Calculated properties

Cu(acac)2/purge/O₂/purge/NH₃/purge recipe for thermal ALD of Cu on Cu(111), doses: 10 Pa for 2 s then 100 Pa for 10 s then 100 Pa for 10 s, with 5 s purges, acac: acetylacetonate
functional: a mean-field microkinetic model on RPBE//rev-vdW-DF2 (worse than guessing on published processes)
remark: this model missed its lab check; the precursor already loosens a ligand as it lands; the model has no sink for the precursor's carbon, so any that stays limits growth; saturation is unsure, as dense layers rebuild the surface; no growth of Cu, with solid Cu2O favoured; that may be false, as this functional puts deposition too far uphill
net areal density of Cu atoms added per cycle at 100 °C: 0.00 atoms/nm²